Ti2Pt6CuAg3 (space group Cm) by HSE06 -> density of states within about 0.4 eV of the Fermi level 0.318 states/eV per atom, energy of mixing from TiPt3Ag2 and TiPt3Cu2 in the Cmmm structure 15.28 meV/atom
CoGaGe (space group F-43m), (110) slab, 9.8 Å slab by LDA (remark: doubtful: it includes the strain energy of another functional's geometry) -> surface energy 1.45 J/m2
Ni2Cu3Al3 (space group P-62m), neutral point defect Va_Cu, pure-element reservoirs, 24-atom supercell by r2SCAN -> formation energy 1.02 eV
Zr6FeBi2 (space group P31m), neutral point defect Va_Zr (14-fold site), supercell size: 27 atoms by r²SCAN+SOC -> density of states within about 0.4 eV of the Fermi level 0.847 states/eV per atom
CuIn4 (space group C2/m), neutral point defect N_i, supercell size: 30 atoms by PBEsol -> density of states within about 0.4 eV of the Fermi level 0.393 states/eV per atom
TiZr2TaSe8 (space group C2/m), neutral point defect Va_Se (site 4 of 4), pure-element reservoirs, 24-atom supercell by HSE06+D3(BJ) (remark: doubtful: it includes the strain energy of another functional's geometry) -> formation energy 4.08 eV
ZnWN2 (space group P63/mmc), (11-20) surface, 7.2 Å film by PET-OMat-S (machine-learned potential) -> surface energy 1.99 J/m2
Pt5Ni3Si8 (space group Pm), neutral point defect Va_Pt (site 1 of 5), pure-element reservoirs, 32-atom supercell by BLYP (remark: doubtful: it includes the strain energy of another functional's geometry) -> formation energy 0.59 eV
YAg5 (space group F-43m), neutral point defect Ag_Y, supercell size: 24 atoms by HSE06 -> density of states within about 0.4 eV of the Fermi level 0.382 states/eV per atom
Mg2IrInO6 (space group R3), neutral point defect Ir_i, supercell size: 40 atoms by PBEsol (remark: not the ground state) -> net spin moment of the cell 3 μB, largest spin moment on one atom 0.517 μB
KNaPH (space group P3m1) by r²SCAN+D3(BJ)-ATM -> formation energy -0.44 eV/atom
Pb2OF2 (space group P42/nmc), (100) slab, 16.3 Å slab by LDA -> electron affinity 3.70 eV
TaVMoC2 (space group R3m), (11-20) slab, 4.5 Å slab by PBEsol -> surface energy 3.41 J/m2
Ta2Ir2AlSb (space group I-42d), (110) slab, 8.6 Å slab by LDA (remark: doubtful: it includes the strain energy of another functional's geometry) -> surface energy 2.43 J/m2
Sc5Ni4Zn (space group P4/mmm) by PBEsol -> formation energy -0.47 eV/atom
FeCo2Ni (space group P4mm) by MEAM (force field) -> shear modulus (Hill average) 75.17 GPa, Young's modulus (Hill average) 199.8 GPa, elastic constant C11 338.2 GPa, elastic constant C12 90.21 GPa, elastic constant C13 153.4 GPa, elastic constant C33 278.8 GPa